Simulation summary

According to r2SCAN+rVV10//rev-vdW-DF2, the reaction Sc(N(CH3)2)3(g) + 3 SiH2I2(g) → ScSi(s) + 2 SiHI3(g) + 3 CH3NCH2(g) + 7/2 H2(g) (remark: this method missed its lab check, putting depositions too far uphill) has an electronic reaction energy of 2.99 eV, a reaction free energy with each gas at 1 bar (200 °C) of -0.19 eV, a reaction free energy with each gas at 1 bar (300 °C) of -0.74 eV and a reaction free energy with each gas at 1 bar (400 °C) of -1.31 eV.
According to r2SCAN ΔSCF, a Ca_Ga-Li_Ga pair in beta-Ga2O3 (charge -1, on the Ga site with 4 O at 1.84 to 1.87 Å and the Ga site with 6 O at 1.94 to 2.07 Å, atom: Li with 4 O at 1.79 to 1.92 Å, part of the defect) (remark: such values missed their lab check, which had only other elements) has a core-level Li 1s binding-energy shift (relative to Li on Ga's site at charge -2) of 0.40 eV, an initial-state part of the Li 1s shift (relative to Li on Ga's site at charge -2) of 0.57 eV and a final-state (screening) part of the Li 1s shift (relative to Li on Ga's site at charge -2) of -0.17 eV.
According to HISS + transition-state theory with a kT/h prefactor, a threefold-coordinated Si with two C and one O neighbours near the SiO2/3C-SiC(001) interface (0.8 Å into the 3C-SiC from interface 1, total charge 0, reaction: Si• + HF → Si-F + H) (remark: one path at one site in one model; the released atom ends up bonded, not free; not checked against measurements) has a log10 of the zero-point-corrected forward rate per second (at 125 °C) of -6.3 and a log10 of the zero-point-corrected forward rate per second (at 400 °C) of 1.8.
According to RPBE//rev-vdW-DF2, the reaction MoO2(acac)2(g) + 11 N2H4(g) → Mo(s) + 4 HCN(g) + 6 CO(g) + 18 NH3(g) (acac: acetylacetonate) (remark: this method missed its lab check, putting depositions too far uphill) has an electronic reaction energy of -5.29 eV, a reaction free energy with each gas at 1 bar (200 °C) of -18.39 eV, a reaction free energy with each gas at 1 bar (300 °C) of -20.83 eV and a reaction free energy with each gas at 1 bar (400 °C) of -23.26 eV.
According to HISS, a Ru_Ti center in rutile TiO2 (net magnetization 1 μB (q = +3), 2 μB (q = +2)) (remark: depends on the cell's size) has a mass-weighted displacement ΔQ between the charge states (+3/+2) of 2.77 amu^½ Å and a largest displacement of an atom between the charge states (+3/+2) of 0.12 Å.
At the r2SCAN+rVV10 level, adsorbed Co atom (Co_ad) on free-standing monolayer 1T-HfS2 shows a most stable charge with Fermi level in mid gap of 1 e.
At the LAK ΔSCF on r2SCAN geometries level, an In atom (with a share of the trapped electrons; neighbours O at 2.09, 2.09, 2.29 and 2.30 Å; nearest metal In at 2.84 Å; 2.01 Å from the defect) at an O vacancy holding one H (charge -1; as H on metal; the missing O was bonded to 2 In and 2 Zn; nearest metals In at 1.6 Å, In at 2.0 Å, Zn at 2.1 Å, Zn at 3.2 Å and Zn at 3.5 Å) in amorphous In-Ga-Zn oxide (In:Ga:Zn = 5:1:3) (remark: not checked against measurements; a learned potential made the glass; metals trap two of the electrons, and in HSE06 such forms are almost never as stable as charge +1; without the cell's charged background, about 0.2 eV higher per unit of positive charge) shows a core-level In 3d binding-energy shift (relative to its element's mean in the defect-free film) of -0.56 eV.
At the r2SCAN+rVV10 level, the etch step (*Ge)2(*SiH)Ge• + ClF3(g) → (*Ge)2(*SiH)GeF + ClF2(g) (the dangling bond taking F from ClF3) on (100) surface of Si0.5Ge0.5 in the 2×1 reconstruction with one H at each end of every dimer (1.22 nm² slab model) (remark: this method missed its lab check on barriers; a structure isn't fully relaxed; no saddle was found; one random arrangement of the alloy; other bonds change too; semilocal DFT tends to lower or remove radicals' barriers) shows an overall barrier (largest rise from any state to a later one, desorption included) of 2.33 eV.
At the harmonic transition-state theory on rev-vdW-DF2 level, NO* → N* + O* on Rh(100) (remark: this method missed its lab check on barriers) shows a log10 of the forward rate constant in s⁻¹ (200 °C) of 7.5, a log10 of the forward rate constant in s⁻¹ (300 °C) of 8.3, a log10 of the forward rate constant in s⁻¹ (400 °C) of 8.9 and a log10 of the backward rate constant in s⁻¹ (300 °C, per site at unit coverages) of -0.6.
At the r²SCAN level, As at the Cu(111)/Ru(0001) coincidence interface (interfacial solute density of one atom per 0.72 nm², 13:12 surface cells in coincidence at 16.1°, ruthenium layer strained by -2.7% and -2.7%) (remark: not checked against measurements; an idealized interface, with no sites tried inside the Ru; the conductor would break within itself first) shows a free-surface segregation energy from a substitutional site in bulk Cu (negative if bound) (solute on the Ru fracture surface) of -2.09 eV.
According to LAK on r2SCAN geometries, an O atom (bonded to 4 Zn; 3.14 Å from the defect) at an O vacancy (charge +2; the missing O was bonded to 2 In and 2 Zn; nearest metals In at 2.2 Å, Zn at 2.5 Å, Zn at 2.5 Å, Zn at 2.9 Å and Zn at 3.2 Å) in amorphous mixed oxide of indium, gallium and zinc in the atomic proportions 5:1:6 (remark: such values missed their lab check; a learned potential made the glass; includes a lasting rearrangement of the glass) has a quadrupole coupling C_Q of ¹⁷O of 1.98 MHz.
At the HSE level, W on Hf's site next to Y on Hf's site in HfZrO4 (space group Pc) (an ordered alloy, in its lowest form at each charge) (remark: the supercell may bias an open shell's anisotropy; not checked against measurements) shows a slope of the formation energy with tensile biaxial strain in the (001) plane (charge -1, Fermi level at the valence band top) of -74 meV/% and a slope of the formation energy with tensile strain under uniaxial stress along [100] (charge -1, Fermi level at the valence band top) of 9 meV/%.